isolated neutral H–F atom pair, lowest electronic state found, relative to the separate atoms
functional: scalar-relativistic ωB97M-V
remark: not checked against measurements
interatomic potential energy U(r) at r = 0.05 Å: 1930.3 eV
interatomic potential energy U(r) at r = 0.07 Å: 1246.1 eV
interatomic potential energy U(r) at r = 0.1 Å: 759.7 eV
interatomic potential energy U(r) at r = 0.125 Å: 544.6 eV
interatomic potential energy U(r) at r = 0.15 Å: 406.5 eV
interatomic potential energy U(r) at r = 0.2 Å: 241.8 eV

isolated neutral Sb–Ta atom pair, lowest electronic state found, relative to the separate atoms
functional: scalar-relativistic CCSD(T)
remark: not checked against measurements; lacks spin-orbit coupling, which matters here
interatomic potential energy U(r) at r = 1.1 Å: 187.3 eV
interatomic potential energy U(r) at r = 1.2 Å: 123.6 eV
interatomic potential energy U(r) at r = 1.3 Å: 81.60 eV
interatomic potential energy U(r) at r = 1.4 Å: 53.85 eV
interatomic potential energy U(r) at r = 1.5 Å: 35.61 eV
interatomic potential energy U(r) at r = 1.6 Å: 23.44 eV

an isolated pair of neutral Cr and Pb atoms, lowest electronic state found, relative to the separate atoms
functional: scalar-relativistic LDA
remark: not checked against measurements
interatomic potential energy U(r) at r = 0.7 Å: 777.7 eV
interatomic potential energy U(r) at r = 0.8 Å: 461.5 eV
interatomic potential energy U(r) at r = 0.9 Å: 287.6 eV

isolated neutral Ne–Lu atom pair, lowest electronic state found, relative to the separate atoms
functional: scalar-relativistic Hartree-Fock
remark: not checked against measurements
interatomic potential energy U(r) at r = 3.25 Å: 0.093 eV